Simulation summary

Crystal	Space group	Method	E<sub>exf</sub> (unrelaxed layer) [meV/Å²]	Interlayer distance in the bulk crystal [Å]	Closest atomic contact between neighboring layers [Å]
C<sub>7</sub>H<sub>7</sub>LaN<sub>2</sub>O<sub>8</sub>	P-1	r2SCAN+rVV10	41.9	6.20	1.73